{"compound": "WCu", "space_group": "Pm-3m", "method": "MACE-MPA-0 (machine-learned potential)", "volume [Å³ per atom]": 13.7}
{"compound": "Ge5Sn3", "space_group": "P3m1, #156", "method": "PET-OMAD-S (machine-learned potential)", "volume [Å³ per atom]": 27.1}
{"compound": "Hf3TiO8", "space_group": "C222", "system": "-1% biaxial strain in the (001) plane", "method": "DFT (PBE)", "volume [Å³ per atom]": 13.4}
{"compound": "NbLiNCl", "space_group": "P-6m2, #187", "system": "+2.4% (0001) biaxial strain", "method": "r2SCAN+D3(BJ)", "volume [Å³ per atom]": 13.5}